DFT results

MgCd2Se3 (space group Cmc21, no. 36), (001) biaxial strain, ε = +1% by DFT-HSE06 -> distance from Cd to its farthest first-shell neighbor 2.672 Å, out-of-plane strain ε_⊥ for the (001) orientation -0.858 %
CsAuCdSe2 (space group Cmme), +0.75% biaxial strain in the (001) plane by DFT-r2SCAN -> distance from Cd to its farthest first-shell neighbor 2.708 Å, out-of-plane strain ε_⊥ for the (001) orientation -0.777 %
MgCdSn2P2As2 (space group P1, no. 1), +3% [100] uniaxial strain by DFT-HSE06 -> distance from Cd to its farthest first-shell neighbor 2.683 Å, ⟨ε_⊥⟩ -1.039 %
MgZnCd2Te4 (space group Cm), +1.5% biaxial strain in the (010) plane by DFT-r2SCAN -> distance from Cd to its farthest first-shell neighbor 2.881 Å, out-of-plane strain ε_⊥ for the (010) orientation -1.232 %
Pb3CdTe4 (space group Pmmm, no. 47), (001) biaxial strain, ε = +1% by DFT-r2SCAN -> distance from Cd to its farthest first-shell neighbor 3.270 Å, out-of-plane strain ε_⊥ for the (001) orientation -0.661 %
CdBe3S3Se (space group Pmm2, no. 25) by DFT-HSE06 -> distance from Cd to its farthest first-shell neighbor 2.504 Å
Cd2MnI5Cl (space group Cm), +1.5% uniaxial strain along [100] by r²SCAN+rVV10 -> distance from Cd to its farthest first-shell neighbor 3.015 Å, ⟨ε_⊥⟩ -0.457 %
Cd3S2Se (space group Immm), at 1.5 GPa by DFT-HSE06 -> distance from Cd to its farthest first-shell neighbor 2.812 Å, volume strain ε_V -1.869 %
CdZn3Se2Te2 (space group Cm, no. 8), (001) biaxial strain, ε = +3.6% by DFT-HSE06 -> distance from Cd to its farthest first-shell neighbor 2.848 Å, out-of-plane strain ε_⊥ for the (001) orientation -3.586 %
Rh2CdHg3 (space group Cmmm, no. 65), -1.5% [010] uniaxial strain by DFT-r2SCAN -> distance from Cd to its farthest first-shell neighbor 2.992 Å, ⟨ε_⊥⟩ 0.565 %
Sr4ZnCdBi4 (space group Cm), +1.2% biaxial strain in the (001) plane by DFT-r2SCAN -> distance from Cd to its farthest first-shell neighbor 3.111 Å, out-of-plane strain ε_⊥ for the (001) orientation -1.599 %
CdBe4S2Se3 (space group Imm2, no. 44) by DFT-r2SCAN -> distance from Cd to its farthest first-shell neighbor 2.602 Å
Cd3ZnSe3Te (space group Pm, no. 6), (010) biaxial strain, ε = -2.4% by DFT-HSE06 -> distance from Cd to its farthest first-shell neighbor 2.803 Å, out-of-plane strain ε_⊥ for the (010) orientation 2.542 %
Cs2CaCd2S4 (space group C2/m), +2.4% uniaxial strain along [100] by DFT-r2SCAN -> distance from Cd to its farthest first-shell neighbor 2.688 Å, ⟨ε_⊥⟩ -0.514 %
Cd2SnO4 (space group Pbam), -2.4% biaxial strain in the (100) plane by DFT-HSE06 -> distance from Cd to its farthest first-shell neighbor 2.393 Å, out-of-plane strain ε_⊥ for the (100) orientation 2.046 %
Sr2CdO3 (space group Imm2, no. 44), (001) biaxial strain, ε = +0.8% by DFT-PBEsol -> distance from Cd to its farthest first-shell neighbor 2.525 Å, out-of-plane strain ε_⊥ for the (001) orientation -0.599 %
Pt6CdAg3 (space group Pm), +1.5% biaxial strain in the (010) plane by DFT-r2SCAN -> distance from Cd to its farthest first-shell neighbor 2.923 Å, out-of-plane strain ε_⊥ for the (010) orientation -1.195 %
CdSiPBi (space group I212121, no. 24), +1.2% [010] uniaxial strain by DFT-r2SCAN -> distance from Cd to its farthest first-shell neighbor 2.854 Å, ⟨ε_⊥⟩ -0.443 %
CdHgSTe (space group Pmm2, no. 25) by DFT-r2SCAN -> distance from Cd to its farthest first-shell neighbor 2.814 Å
SrCdCu4O6 (space group Pmm2, no. 25) by DFT-r2SCAN -> distance from Cd to its farthest first-shell neighbor 2.569 Å
CuCdAlS3 (space group Cm, no. 8), (001) biaxial strain, ε = -2% by DFT-HSE06 -> distance from Cd to its farthest first-shell neighbor 2.577 Å, out-of-plane strain ε_⊥ for the (001) orientation 2.184 %
CdHg2ZnS4 (space group Cm, no. 8), -1.5% [100] uniaxial strain by DFT-HSE06 -> distance from Cd to its farthest first-shell neighbor 2.534 Å, ⟨ε_⊥⟩ 0.467 %
CdZn2SSe2 (space group Cm), +3% uniaxial strain along [100] by DFT-r2SCAN -> distance from Cd to its farthest first-shell neighbor 2.674 Å, ⟨ε_⊥⟩ -0.820 %
Cu2CdSiS4 (space group Pmn21), at 7.5 GPa by DFT-r2SCAN -> distance from Cd to its farthest first-shell neighbor 2.494 Å, volume strain ε_V -7.472 %